DFT results

With r2SCAN+rVV10, we obtain for TlPrTe2 (R-3m) an in-plane (ab) electron effective mass of 0.40 m_0 and a c-axis electron effective mass of 2.8 m_0.
With r2SCAN meta-GGA, we obtain for Y2Pt4InSi3 (P-4m2) a real permittivity ε′ at 633 nm of -1.7 and a dielectric loss factor ε″ at 633 nm wavelength of 11.
Calculations on monoclinic BaSr$_{2}$CaS$_{4}$ (P2/m) with r2SCAN+rVV10 yield an enthalpy of formation of -2.43 eV/atom.
With r2SCAN+rVV10, we obtain for Tl2SeO3 (C2/m) an average Bader volume of Tl of 29.2 Å3, an average Bader volume of Se of 16.9 Å3 and an average Bader volume of O of 15.4 Å3.
Calculations on hexagonal Hf$_{3}$CoPd$_{2}$Al$_{3}$ (P$\bar{6}$2m) with r2SCAN meta-GGA yield a real permittivity ε′ at 633 nm of 10 and a dielectric loss factor ε″ at 633 nm wavelength of 30.
With r2SCAN meta-GGA, we obtain for monoclinic Pr$_{2}$Te$_{4}$O$_{11}$ (C2/c) an electron DOS effective mass of 3.9 m_0, an effective density of states at the conduction band edge at 300 K of 1.9e+20 cm^-3, an energy offset of the second conduction band from the first of 0.02 eV, an effective mass (holes) of 2.1 m_0, a m*$_{DOS}$,h of 2.2 m_0 and an effective density of states at the valence band edge at 300 K of 8.3e+19 cm^-3.
With r2SCAN meta-GGA, we obtain for tetragonal BaMg$_{2}$NiZn (P4/mmm) a Ba-5d N(E$_{F}$) per eV per Ba atom of 1.20, a Ni-3d N(E$_{F}$) per eV per Ni atom of 0.35 and a Zn-3d N(E$_{F}$) per eV per Zn atom of 0.005.
Calculations on hexagonal Mn$_{4}$AuGeC$_{2}$ (P$\bar{6}$m2) with r2SCAN meta-GGA yield a n(Mn 3d) per atom summed over filled states of 5.6, a barycentre of the filled part of the Mn 3d band referenced to the Fermi energy of -3.07 eV, a n(Au 5d) per atom summed over filled states of 9.7, a barycentre of the filled part of the Au 5d band referenced to the Fermi energy of -4.85 eV, a n(Ge 4s) per atom summed over filled states of 1.5 and a barycentre of the filled part of the Ge 4s band referenced to the Fermi energy of -9.45 eV.
Calculations on triclinic MnTa$_{3}$(PO$_{4}$)$_{6}$ (P1) with r2SCAN+U yield a calculated min. direct gap of 1.45 eV and a calculated band-gap energy (incl. SOC) of 1.40 eV.
Calculations on rhombohedral Na$_{4}$ScPu$_{3}$Se$_{8}$ (R$\bar{3}$m) with r2SCAN+rVV10 yield a nearest-neighbour Sc–Se distance of 2.77 angstrom, a nearest-neighbour Pu–Se distance of 2.90 angstrom and a nearest-neighbour Na–Se distance of 2.98 angstrom.
Calculations on tetragonal CuInBr$_{4}$ (P$\bar{4}$2c) with r2SCAN+rVV10 yield an in-plane (ab) electron effective mass of 0.38 m_0 and a c-axis electron effective mass of 0.43 m_0.
Calculations on monoclinic Ge$_{2}$ON$_{2}$ (Cc) with r2SCAN meta-GGA yield a mean Bader charge on germanium atoms of 2.25 e, a mean Bader charge on oxygen atoms of -1.28 e and a mean Bader charge on nitrogen atoms of -1.60 e.
With r2SCAN+rVV10, we obtain for triclinic Nb$_{3}$Ir$_{2}$Se$_{10}$ (P$\bar{1}$) an enthalpy of formation of -0.70 eV/atom.
With r2SCAN meta-GGA, we obtain for La6SnGe (P4/mmm) a nearest-neighbour La–Ge distance of 3.45 angstrom, a shortest La–La distance of 3.45 angstrom and a nearest-neighbour La–Sn distance of 3.51 angstrom.
With r2SCAN+U, we obtain for triclinic Mn$_{2}$VO$_{4}$ (P1) an electron mass 8° off the [1$\bar{1}$0] direction of 13 m_0 and an electron mass 8° off the [110] direction of 26 m_0.
With r2SCAN meta-GGA, we obtain for HfTiIn2 (P4/mmm) an electronic density of states N(E$_{F}$) with SO coupling of 0.51 per eV per atom.